Computed values

beta-Si3N4 in P63/m, P on Si's site next to Ti on Si's site, charge 0, spin 1/2, about C1 symmetry, nucleus: Si with 4 N at 1.68 to 1.76 Å, 2.99 Å from the atom with the most spin by r²SCAN on HSE06 geometries (remark: the isotropic part lacks core polarization) => ²⁹Si isotropic hyperfine coupling constant -14.9 MHz, axial spin-dipolar term b of the ²⁹Si A-tensor (A∥ = a_iso + 2b) 0.58 MHz
4H-SiC, Ca on the Si site (Ca_Si), 4H polytype, charge +1, spin 3/2, on the quasi-cubic site of Si, about Cs symmetry, nucleus: Si with 4 C at 1.83 to 1.89 Å, 3.85 Å from the atom with the most spin, mean of 4 alike by DD-PBE0 on HSE06 geometries (remark: a state with opposed spins is lower; the ground state is unsure; the isotropic part lacks core polarization) => ²⁹Si isotropic hyperfine coupling constant 6.80 MHz, axial spin-dipolar term b of the ²⁹Si A-tensor (A∥ = a_iso + 2b) -0.22 MHz
diamond cubic Si, Au-Ga pair (Au_Si–Ga_Si), charge +1, spin 1/2, about Cs symmetry, nucleus: Si with 4 Si at 2.35 to 2.36 Å, 3.75 Å from the atom with the most spin, mean of 2 alike by DD-PBE0 on HSE06 geometries (remark: the isotropic part lacks core polarization) => ²⁹Si isotropic hyperfine coupling constant -13.1 MHz, axial spin-dipolar term b of the ²⁹Si A-tensor (A∥ = a_iso + 2b) -4.27 MHz
Si2N2O in Cmc21, N on O's site next to N on O's site, charge +1, spin 1/2, about Cs symmetry, nucleus: Si with 4 N at 1.69 to 1.84 Å, 1.84 Å from the atom with the most spin, mean of 2 alike by DD-PBE0 on HSE06 geometries (remark: the isotropic part lacks core polarization) => ²⁹Si isotropic hyperfine coupling constant 16.6 MHz, axial spin-dipolar term b of the ²⁹Si A-tensor (A∥ = a_iso + 2b) 0.59 MHz
alpha-quartz SiO2 in P3221, Al on Si's site next to Sn on Si's site, charge 0, spin 1/2, about C1 symmetry, nucleus: Si with 4 O at 1.59 to 1.62 Å, 3.34 Å from the atom with the most spin by PBEsol on HSE06 geometries (remark: HSE06, which gave the structure, may spread the hole too far; the isotropic part lacks core polarization) => ²⁹Si isotropic hyperfine coupling constant 2.83 MHz, axial spin-dipolar term b of the ²⁹Si A-tensor (A∥ = a_iso + 2b) -0.33 MHz
zinc-blende Si0.5Ge0.5 in F-43m, no. 216, Hg on the Si site (Hg_Si), an ordered alloy, charge 0, spin 1, about C3v symmetry, nucleus: Si with 4 Ge at 2.40 Å, 5.97 Å from the atom with the most spin, mean of 6 alike by DD-PBE0 on HSE06 geometries (remark: the ground state is unsure; the isotropic part lacks core polarization) => ²⁹Si isotropic hyperfine coupling constant -2.91 MHz, axial spin-dipolar term b of the ²⁹Si A-tensor (A∥ = a_iso + 2b) -1.25 MHz
monoclinic ZrO2 in P21/c, no. 14, Si-Y pair (Si_Zr–Y_Zr), charge 0, spin 1/2, about C1 symmetry, nucleus: Si with 4 O at 1.63 to 1.69 Å, part of the defect, 3.23 Å from the atom with the most spin by r²SCAN on HSE06 geometries (remark: a lower, rearranged state exists; the isotropic part lacks core polarization) => ²⁹Si isotropic hyperfine coupling constant 0.80 MHz, axial spin-dipolar term b of the ²⁹Si A-tensor (A∥ = a_iso + 2b) -0.25 MHz
zircon-type HfSiO4, Co on the Hf site (Co_Hf), charge +1, spin 3, about C1 symmetry, nucleus: Si with 4 O at 1.59 to 1.67 Å, 3.34 Å from the atom with the most spin by PBEsol on HSE06 geometries (remark: a lower, rearranged state exists; the ground state is unsure; the isotropic part lacks core polarization) => ²⁹Si isotropic hyperfine coupling constant 3.70 MHz, axial spin-dipolar term b of the ²⁹Si A-tensor (A∥ = a_iso + 2b) -0.26 MHz